[CCSD(T)//PBE0-D3(BJ)] gas-phase reaction Mo(CO)5(NCMe) → Mo(CO)4(NCMe) + CO, NCMe: acetonitrile: reaction enthalpy for bond cleavage at 298 K = 147.3 kJ/mol
[PBE0-D3(BJ)] the gas-phase reaction Si(NH2)3(NMe2) → Si(NH2)3 + NMe2 (remark: not checked against measurements): reaction enthalpy for bond cleavage at 298 K = 392.6 kJ/mol, ΔrS(298 K, 1 bar) = 206 J/(mol K)
[ωB97M-V//PBE0-D3(BJ)] gas-phase reaction SnMe3(NiPr2) → SnMe3 + NiPr2 (remark: not checked against measurements): reaction enthalpy for bond cleavage at 298 K = 261.5 kJ/mol, free energy change ΔG for the reaction at 298 K, 1 bar = 204 kJ/mol, free energy change ΔG for the reaction at 500 K, 1 bar = 164 kJ/mol, free energy change ΔG for the reaction at 700 K, 1 bar = 126 kJ/mol
[PBE0-D3(BJ)] gas-phase reaction Ti(NMe2)2(OiPr)2 → Ti(NMe2)(OiPr)2 + NMe2 (remark: not checked against measurements): reaction enthalpy for bond cleavage at 298 K = 292.2 kJ/mol, ΔrS(298 K, 1 bar) = 201 J/(mol K)
[ωB97M(2)//PBE0-D3(BJ)] gas-phase reaction PI → P + I: reaction enthalpy for bond cleavage at 298 K = 201.8 kJ/mol
[PBE0-D3(BJ)] the gas-phase reaction Mg(OAc)2 → Mg(OAc) + OAc (remark: not checked against measurements): reaction enthalpy for bond cleavage at 298 K = 512.4 kJ/mol, ΔrS(298 K, 1 bar) = 202 J/(mol K)
[r2SCAN-D4//PBE0-D3(BJ)] the gas-phase reaction SnMe3(acac) → SnMe3 + acac, acac: acetylacetonato (remark: not checked against measurements): reaction enthalpy for bond cleavage at 298 K = 308.2 kJ/mol
[r2SCAN-D4//PBE0-D3(BJ)] the gas-phase reaction La(tBu)3 → La(tBu)2 + tBu (remark: not checked against measurements): reaction enthalpy for bond cleavage at 298 K = 206.1 kJ/mol
[PBE0-D3(BJ)] gas-phase reaction AuCl(C2H4) → AuCl + C2H4 (remark: this method missed its lab check): reaction enthalpy for bond cleavage at 298 K = 204.2 kJ/mol, ΔrS(298 K, 1 bar) = 148 J/(mol K)
[PBE0-D3(BJ)] gas-phase reaction YCp2Et → YCp2 + Et (remark: not checked against measurements): reaction enthalpy for bond cleavage at 298 K = 266.5 kJ/mol, ΔrS(298 K, 1 bar) = 185 J/(mol K)
[PBE0-D3(BJ)] gas-phase reaction ZrF2(OH)2 → ZrF(OH)2 + F (remark: not checked against measurements): reaction enthalpy for bond cleavage at 298 K = 635.1 kJ/mol, ΔrS(298 K, 1 bar) = 133 J/(mol K)
[CCSD(T)//PBE0-D3(BJ)] gas-phase reaction As(SiH3)Cl2 → AsCl2 + SiH3: reaction enthalpy for bond cleavage at 298 K = 236.8 kJ/mol
[ωB97M(2)//PBE0-D3(BJ)] gas-phase reaction PF4 → PF3 + F: reaction enthalpy for bond cleavage at 298 K = 222.1 kJ/mol
[ωB97M(2)//PBE0-D3(BJ)] gas-phase reaction InMe2(CH2Ph) → InMe2 + CH2Ph (remark: not checked against measurements): reaction enthalpy for bond cleavage at 298 K = 225.0 kJ/mol
[CCSD(T)//PBE0-D3(BJ)] gas-phase reaction GeMe3I → GeMe2I + Me: reaction enthalpy for bond cleavage at 298 K = 331.4 kJ/mol
[r2SCAN-D4//PBE0-D3(BJ)] gas-phase reaction CdEt2 → CdEt + Et (remark: the same calculation in ωB97M-V missed its lab check): reaction enthalpy for bond cleavage at 298 K = 199.2 kJ/mol
[ωB97M-V//PBE0-D3(BJ)] gas-phase reaction SiCpCl3 → SiCpCl2 + Cl: reaction enthalpy for bond cleavage at 298 K = 472.5 kJ/mol, free energy change ΔG for the reaction at 298 K, 1 bar = 429 kJ/mol, free energy change ΔG for the reaction at 500 K, 1 bar = 400 kJ/mol, free energy change ΔG for the reaction at 700 K, 1 bar = 370 kJ/mol
[ωB97M-V//PBE0-D3(BJ)] gas-phase reaction MoO2Cl2(NHMe2) → MoO2Cl2 + HNMe2 (remark: this method missed its lab check): reaction enthalpy for bond cleavage at 298 K = 90.5 kJ/mol, free energy change ΔG for the reaction at 298 K, 1 bar = 39 kJ/mol, free energy change ΔG for the reaction at 500 K, 1 bar = 3 kJ/mol, free energy change ΔG for the reaction at 700 K, 1 bar = -32 kJ/mol
[r2SCAN-D4//PBE0-D3(BJ)] the gas-phase reaction Sn(NEt2)2 → Sn(NEt2) + NEt2 (remark: not checked against measurements): reaction enthalpy for bond cleavage at 298 K = 221.8 kJ/mol
[CCSD(T)//PBE0-D3(BJ)] gas-phase reaction Si(NMe2)3(OEt) → Si(NMe2)2(OEt) + NMe2 (remark: not checked against measurements): reaction enthalpy for bond cleavage at 298 K = 423.2 kJ/mol
[PBE0-D3(BJ)] gas-phase reaction Ge(NEtMe)4 → Ge(NEtMe)3 + NEtMe (remark: not checked against measurements): reaction enthalpy for bond cleavage at 298 K = 289.8 kJ/mol, ΔrS(298 K, 1 bar) = 229 J/(mol K)
[r2SCAN-D4//PBE0-D3(BJ)] gas-phase reaction MoO2Cl2(PMe3) → MoO2Cl2 + PMe3 (remark: this method missed its lab check): reaction enthalpy for bond cleavage at 298 K = 97.2 kJ/mol
[r2SCAN-D4//PBE0-D3(BJ)] gas-phase reaction BiH2(NiPr2) → BiH2 + NiPr2 (remark: not checked against measurements): reaction enthalpy for bond cleavage at 298 K = 131.9 kJ/mol
[r2SCAN-D4//PBE0-D3(BJ)] gas-phase reaction SiI(OMe)3 → SiI(OMe)2 + OMe (remark: not checked against measurements): reaction enthalpy for bond cleavage at 298 K = 458.4 kJ/mol